PET-MAD-S 1.6 (machine-learned potential) predicts that PtPd intermetallic [Imma] has an energy per atom referenced to the R-3m atomic arrangement of 10.06 meV atom⁻¹.
PBEsol predicts that MgZnO2 [Imma] has an energy per atom referenced to the R-3m atomic arrangement of -2.038 meV atom⁻¹.
PBEsol predicts that PbCdTe2 (lead cadmium telluride) [P4/mmm] has an energy per atom referenced to the R-3m atomic arrangement of 30.40 meV atom⁻¹.
MACE-MPA-0 (machine-learned potential) gives CoAl [R-3m] (C2/m order) an energy per atom referenced to the R-3m atomic arrangement of 0.002 meV atom⁻¹.
r2SCAN+SOC predicts that PbSnS2 (lead tin sulfide) [P4/mmm] (remark: doubtful: it includes the strain energy of another functional's geometry) has an energy per atom referenced to the R-3m atomic arrangement of 5.170 meV atom⁻¹.
PBEsol predicts that lithium metagallate (LiGaO2) [P4/mmm] has an energy per atom referenced to the R-3m atomic arrangement of 157.9 meV atom⁻¹.
RPBE predicts that PtAu intermetallic [Imma] (remark: doubtful) has an energy per atom referenced to the R-3m atomic arrangement of 31.05 meV atom⁻¹.
revTPSS gives CoNi intermetallic [Fd-3m] (remark: doubtful: it includes the strain energy of another functional's geometry) an energy per atom referenced to the R-3m atomic arrangement of 0.351 meV atom⁻¹.
MS2 gives TiNbC2 [P4/mmm] (remark: doubtful: it includes the strain energy of another functional's geometry) an energy per atom referenced to the R-3m atomic arrangement of 5.090 meV atom⁻¹.
PBE0 gives MgZnSe2 [Fd-3m] (remark: doubtful: it includes the strain energy of another functional's geometry) an energy per atom referenced to the R-3m atomic arrangement of -0.009 meV atom⁻¹.
SevenNet-0 (machine-learned potential) predicts that CoNiSi4 (cobalt nickel silicide) [P4/mmm] has an energy per atom referenced to the R-3m atomic arrangement of 0.365 meV atom⁻¹.
r²SCAN predicts that LiInTe2 [Imma] (remark: doubtful: it includes the strain energy of another functional's geometry) has an energy per atom referenced to the R-3m atomic arrangement of 34.11 meV atom⁻¹.
PET-OMat-S (machine-learned potential) predicts that ordered Hf0.5Zr0.5C [P4/mmm] has an energy per atom referenced to the R-3m atomic arrangement of 2.001 meV atom⁻¹.
MS2 predicts that ordered Ta0.5Nb0.5C [Fd-3m] (remark: doubtful: it includes the strain energy of another functional's geometry) has an energy per atom referenced to the R-3m atomic arrangement of -0.017 meV atom⁻¹.
MACE-MPA-0 (machine-learned potential) predicts that ZrTaC2 (zirconium tantalum carbide) [Imma] has an energy per atom referenced to the R-3m atomic arrangement of 20.82 meV atom⁻¹.
PET-OMAD-S (machine-learned potential) predicts that ordered Sc0.5Ga0.5N [Fd-3m] has an energy per atom referenced to the R-3m atomic arrangement of 5.453 meV atom⁻¹.